Within r2SCAN, Ta4NiCo (I422) is found to have a heat of formation of -0.22 eV per atom.
Within LDA, AuGaO2 (P63/mmc) is found to have a heat of formation of -1.46 eV per atom.
Sc2LaNi (P4mm) was studied in TM, where its heat of formation equals -0.06 eV per atom.
Within PET-OMat-S (machine-learned potential), LiAgRuH6 (P-6m2) is found to have a heat of formation of 0.15 eV per atom.
ordered GaP0.2As0.6Sb0.2 (R3m) was studied in PET-OMat-S+D3(BJ) (machine-learned potential), where its heat of formation equals -0.24 eV per atom.
Sr2RuAuSi2 (P-4m2) was studied in PET-MAD-S 1.6 (machine-learned potential) (remark: doubtful: it relaxed to a cell whose proportions differ from the given one's by over 8%), where its heat of formation equals -0.47 eV per atom.
Within optB88-vdW, Lu2SnSe (R-3m) (remark: doubtful: the cell isn't fully relaxed) is found to have a heat of formation of -1.09 eV per atom.
Within r2SCAN+D3(BJ), ordered NbSe1.75S0.25 (R3m) is found to have a heat of formation of -1.03 eV per atom.
Within PET-OMAD-S (machine-learned potential), BeSe (beryllium selenide) (P42/mnm) is found to have a heat of formation of -0.75 eV per atom.
ordered CsMg0.5Zn0.5AgSe2 (C222) was studied in N12, where its heat of formation equals -0.74 eV per atom.
Within MACE-MPA-0+D3(BJ) (machine-learned potential), PTaO4 (Amm2) is found to have a heat of formation of -2.38 eV per atom.
Within r2SCAN, TaW2MoN4 (Amm2) is found to have a heat of formation of -0.53 eV per atom.
Pb2Si3Ge5 (R3m) was studied in HSE06, where its heat of formation equals 0.22 eV per atom.
Na2HgSnSSe3 (Cm) was studied in HSE06, where its heat of formation equals -0.72 eV per atom.
TiNbSiC (P63mc) was studied in LDA, where its heat of formation equals -0.75 eV per atom.
Ca4MgTe3S2 (Imm2) was studied in HSE06, where its heat of formation equals -1.80 eV per atom.
Na4AuCl3 (Pm-3m) was studied in PBEsol, where its heat of formation equals -1.32 eV per atom.
Within MACE-MPA-0 (machine-learned potential), Cu7Co (Fm-3m) (remark: not the ground state) is found to have a heat of formation of 0.08 eV per atom.
ordered Hg0.75Mg0.25Se (R3m) was studied in r2SCAN+D3(BJ)-ATM, where its heat of formation equals -0.54 eV per atom.
Within r2SCAN+D3(BJ)-ATM, Rb2P3N3 (Fmmm) is found to have a heat of formation of 0.03 eV per atom.
AgCuAl (Cc) was studied in LDA (remark: doubtful: it includes the strain energy of another functional's geometry), where its heat of formation equals -0.13 eV per atom.
Within PET-OMat-S (machine-learned potential), Co2AlRu3Cu2 (I4mm) is found to have a heat of formation of 0.05 eV per atom.
Within LDA, Cu2AgZn (P4mm) (remark: doubtful: it relaxed to a cell whose proportions differ from the given one's by over 8%) is found to have a heat of formation of -0.04 eV per atom.
RbSnS2F (P21/m) was studied in PBEsol, where its heat of formation equals -1.38 eV per atom.